First-principles data

transition-state theory on HSE06-D3(BJ)//r2SCAN+rVV10 gives the reaction AsH2* + H* → AsH* + H2(g) (elimination from an adsorbed fragment; the group's H leaves with the other site's H, and its As atom bonds to that site) at two neighbouring atoms of a step's edge (Si-AsH2 and Si-H) on otherwise H-covered Si(001)-2×1 with unrebonded SB steps (4.73 nm² cell) (remark: not checked against measurements) a log10 of the rate constant of crossing the barrier in s⁻¹ (from the start of the path, 400 °C) of -1.0, a log10 of the rate constant of crossing the barrier in s⁻¹ (from the start of the path, 600 °C) of 2.4, a log10 of the rate constant of crossing the barrier in s⁻¹ (from the start of the path, 800 °C) of 4.6 and a log10 of the rate constant of crossing the barrier in s⁻¹ (from the start of the path, 1000 °C) of 6.1.
transition-state theory on r2SCAN+rVV10 gives the reaction O-H* + O-SiH3* → (O)2SiH2* + H2 (later ligand exchange; following O-H* + SiH3(NiPr2) → O-SiH3* + HNiPr2; the grafted Si is bonded to one O of the surface) on amorphous InGaZnO4 with 6.9 OH per nm² (1.16 nm² cell) (remark: this method missed its lab check on barriers; a higher saddle may lie on the way; may be largely strain; one patch of a glass that a learned potential made) a log10 of the rate constant of crossing the barrier in s⁻¹ (100 °C) of -2.8, a log10 of the rate constant of crossing the barrier in s⁻¹ (200 °C) of 0.2, a log10 of the rate constant of crossing the barrier in s⁻¹ (300 °C) of 2.1 and a log10 of the rate constant of crossing the barrier in s⁻¹ (400 °C) of 3.4.